We ran r²SCAN+rVV10 on dicarbonyl(methylcyclopentadienyl)(nitrosyl)molybdenum adsorbed on a full inhibitor layer of acetylacetone (enol) (bound by Hacac → C5H7O2* + ½ H2; 2.7 per nm²), less one molecule per cell, on clean (110) facet of W (1.48 nm² of surface per supercell) (remark: the adsorbed molecule has taken so much charge that it has all but reacted) and found that its shortest distance from the molecule's C to the surface's W is 2.18 Å, its shortest distance from the molecule's N to the surface's W is 2.09 Å, its shortest distance from the molecule's O to the surface's W is 1.97 Å, its height of the precursor's Mo above the undisturbed layer's top heavy atom is -0.9 Å and its net Bader charge of the adsorbed molecule is -3.30 e.